According to DFT (r2SCAN), BaAg₄Zn₄ (space group I4/m, No. 87) has a formation energy of -0.11 eV/atom.
According to HSE03, the Ba₂CdB₂O₆(100) surface (space group C2/m, No. 12) (4.2 Å film) has an ionization potential of 4.57 eV.
At the MEAM (force field) level, Co₃Pt₅ (space group P4/mmm, No. 123) shows a volume of 13.9 Å³/atom.
At the r²SCAN+rVV10 level, the NiAs-type AlP(101̄0) surface (space group P6₃/mmc, No. 194) (9.3 Å film) shows a density of states within about 0.2 eV of the Fermi level of 0.180 states/eV per atom.
According to hybrid DFT (HSE06), the Ga₆PAs₅(100) surface (space group C2, No. 5) (17.9 Å film) has a mean distance to the nearest neighbour of 2.415 Å, a distance between the film's outermost nuclei of 16.43 Å and a shortest distance between two atoms of 2.342 Å.
According to hybrid DFT (HSE06), a neutral Al vacancy (site 4 of 8) in Al8PAs5Sb2 (space group Cm) (32-atom cell) has a theoretical widest gap near the Fermi level of 0.767 eV and a theoretical gap between filled and empty levels of 0.000 eV.
At the HISS level, the (001) surface of ScIrO4 (space group P21/c) (10.5 Å film) (remark: doubtful) shows a theoretical band gap of 0.43 eV.
At the hybrid DFT (HSE06) level, Nb2NiS4 (space group P-1) shows a density of states within about 0.4 eV of the Fermi level of 0.445 states/eV per atom.
At the DFT (r2SCAN) level, Co₂Pd₂Ni₃ (space group R3m, No. 160) shows a formation energy of 0.08 eV/atom.
At the EV93 level, the (11-20) surface of Ru3Ni (space group P-6m2) (5.3 Å film) shows a magnetic moment of 0.30 μB/atom.
According to SCAN, Ag replacing Nb (Ag_Nb) in NbIr₃ (space group Pm3̄m, No. 221) (25% Ag) has a density of states within about 0.4 eV of the Fermi level of 0.662 states/eV per atom.
At the DFT (LDA) level, the Sc₅Co₂(001) surface (space group C2/c, No. 15) (9.5 Å film) shows a work function of 3.46 eV.